When the Au-Ga pair (Au_Si–Ga_Si) in Si (silicon) (charge -1, spin 1/2, about Cs symmetry, nucleus: Si with 3 Si at 2.32 to 2.37 Å and 1 Au at 2.39 Å, with the most spin, mean of 2 alike) is calculated with DD-PBE0 on HSE06 geometries, the ∫(ρ↑ − ρ↓) dV over the atom's Voronoi cell is 0.173 electrons.
We ran r²SCAN on HSE06 geometries on the La-Ta pair (La_Hf–Ta_Hf) in monoclinic hafnium oxide (P2_1/c) (charge -1, spin 1/2, about C1 symmetry, nucleus: O with 3 Hf at 2.07 to 2.34 Å, 1 Ta at 2.25 Å and 1 O at 2.38 Å, 2.25 Å from the atom with the most spin) and found that its ∫(ρ↑ − ρ↓) dV over the atom's Voronoi cell is 0.037 electrons.
We ran PBEsol on HSE06 geometries on the Sc-F pair (Sc_Si–F_i) in 4H-silicon carbide (4H polytype, charge -1, spin 1/2, on the quasi-cubic site of Si, about C1 symmetry, nucleus: Si with 4 C at 1.87 to 1.91 Å, 1.89 Å from the atom with the most spin) (remark: this charge is never the stable one) and found that its ∫(ρ↑ − ρ↓) dV over the atom's Voronoi cell is 0.005 electrons.